Simulation summary

A15 Ta3Au, germanium-on-gold substitution, 1 out of 8 by r²SCAN → lattice parameter a 5.208 Å, doped-site bond distance d_avg, averaged over the 12 nearest neighbours 2.836 Å, lattice volume change on a per-atom basis -0.460 %
Ra2LaMoO6 [I4/mmm, tetragonal], nitrogen-on-oxygen substitution, 1 out of 18 by r2SCAN+SOC → DOS within ~0.4 eV of E_F 0.330 states/eV per atom
W6Mo [I4/mmm, tetragonal], (100)-oriented surface, slab thickness = 6.3 Å by r²SCAN (remark: doubtful: the cells may differ in a second way, such as a distortion that only some of them made, so their differences needn't come from the stated change) → γ_surf 4.2 J m-2
InAl3P2Sb2 [P3m1, trigonal], (11-20)-oriented surface, slab thickness = 4.2 Å by SCAN+rVV10 (remark: doubtful: it includes the strain energy of another functional's geometry) → γ_surf 0.6 J m-2
Ba4MgIn [P4/mmm, tetragonal], (110)-oriented surface, slab thickness = 12.0 Å by r2SCAN+SOC → work function φ 2.5 eV
Zn6S5Se [C2, monoclinic], neutral sulfur vacancy (site 2 of 3), pure-element reservoirs, 36-atom supercell by r²SCAN → defect formation enthalpy ΔH_f 4.1 eV
HMnCl3, 2D sheet by HSE06 → CBM depth below vacuum 2.7 eV
Sc5Sn3 [P6_3/mcm, hexagonal], neutral tin vacancy, supercell size: 32 atoms, chemical potential limit: Sn-rich by r2SCAN+SOC → defect formation enthalpy ΔH_f 3.6 eV
ThPbI5Br [Cc] by r²SCAN → harmonic average of the effective mass of holes over crystal directions 0.591 m0, maximum phonon frequency at Γ (simulation cell) 179.3 cm^-1, ThPbI6–ThPbBr6 mixing energy (P-31c endmembers as reference) 2.662 meV per atom
PdSe2 [Pa-3], (010) surface, 9.0 Å film by vdW-DF-cx (remark: doubtful: it includes the strain energy of another functional's geometry) → γ_surf 0.5 J m-2
Zr3Fe2Cu [P4/mmm, tetragonal], (101)-oriented surface, slab thickness = 8.9 Å by WC (remark: doubtful: it includes the strain energy of another functional's geometry) → γ_surf 2.2 J m-2
AlB2-type BaGa2 [P6/mmm], (11-20) surface, 8.7 Å film by GGA-PBEsol → work function φ 3.1 eV
Hf2ZrTiN4 [R-3m], (11-20) surface, 7.9 Å film by GGA-PBEsol → work function φ 3.2 eV
Ti3InN [C2/m, monoclinic], (010)-oriented surface, slab thickness = 8.3 Å by vdW-DF-cx (remark: doubtful: it includes the strain energy of another functional's geometry) → γ_surf 2.0 J m-2
AgAu3O6 [P1, triclinic] by HSE06 → cell volume per atom 13 A^3/atom
Pt4Ag, (101) film, about 10 Å thick ({531} on the underlying cubic axes), with Rh for the outermost Pt by r²SCAN → DOS within ~0.2 eV of E_F 1.061 states/eV per atom, spin polarisation in the vicinity of the Fermi level -7.03 %
Hf3ZrS7Te [P3m1], As substituting for S (site 4 of 7), 1 in 28 by rVV10 → DOS within ~0.4 eV of E_F 0.200 states/eV per atom
ordered Sn0.2Ge0.4Si0.4 [C2/m, monoclinic], (100)-oriented surface, 10.1-Å-thick slab passivated with hydrogen by N12 → CBM depth below vacuum 3.5 eV
Rh3Al4 [R-3m, rhombohedral] by MACE-MPA-0 (machine-learned potential) (remark: without LO-TO splitting) → maximum zone-center phonon frequency (no LO-TO splitting) 325 cm^-1
Pd5HgAs [P4/mmm], Co substituting for Pd (12-fold site), 1 in 20 by r2SCAN+rVV10 → substitution energy E_sub 0.9 eV
MgZn5SeTe5 [P1, triclinic], bismuth-on-zinc substitution (site 1 of 5), 1 out of 10 by HSE06 → calculated largest E_g near the Fermi energy 1.190 eV, calculated energy gap between occupied and unoccupied states 0.000 eV
LaSi (lanthanum monosilicide), (001)-oriented film, about 12 Å thick, with strontium in place of the outermost lanthanum by GGA-PBEsol → mean nearest-neighbour distance 2.748 Å, out-of-plane distance between the outermost atoms 10.86 Å, first-neighbor distance from a substitutional site to the film's host atoms 3.062 Å
Ag2SnGeBr6 [R3], neutral H interstitial, 40-atom cell, from the pure elements by GGA-PBEsol → defect formation enthalpy ΔH_f 1.2 eV
chalcopyrite CuGaTe2 [I-42d], Mo substituting for Cu, 1 in 16 by r2SCAN+rVV10 (remark: doubtful: it includes the strain energy of another functional's geometry) → substitution energy E_sub 3.4 eV